Computed values

r2SCAN meta-GGA predicts that Au1 In4 Pd7 (P-6m2) has a crystal density of 11.39 g/cm³, a mean nearest-neighbor separation of 2.696 Å, an a-axis length of 4.560 Å, a lattice parameter c of 11.34 Å and a mean first-shell distance at the Pd site of 2.928 Å.